rhombohedral K3Ce3ThSe8 (space group R-3m) | r2SCAN+rVV10 | mean atomic volume 33 Å^3/atom
Na3Ce2YS6 (space group C2/m) | r2SCAN | mean atomic volume 24 Å^3/atom
monoclinic Cs2UBr5F (space group Cm) | r2SCAN+U | mean atomic volume 38 Å^3/atom
monoclinic Ba3Pt2Sn4 (space group C2/m) | r2SCAN | mean atomic volume 31 Å^3/atom
tetragonal La4InSb2 (space group I-42d) | r2SCAN+rVV10 | mean atomic volume 33 Å^3/atom
monoclinic Sr3Mg7Ge4 (space group C2/m) | r2SCAN | mean atomic volume 24 Å^3/atom
trigonal Ba9In3O2 (space group P-3m1) | r2SCAN | mean atomic volume 37 Å^3/atom
cubic Mo6AlGe (space group Pm-3) | r2SCAN | mean atomic volume 15 Å^3/atom